DFT results

According to r2SCAN-D4//ωB97X-D3(BJ), the protolytic elimination of HCl from BCl2OCH3 + CH3OH to form BCl(OCH3)2 in the gas phase has a Δ_rH(298 K) of -53.8 kJ mol⁻¹.